[GGA-PBEsol] Cu4I3Cl (space group P-43m) (remark: doubtful): long-wavelength refractive index (mean over directions) = 2.554
[GGA-PBE] Cd2IP3 (space group C2/c, No. 15): long-wavelength refractive index (mean over directions) = 3.255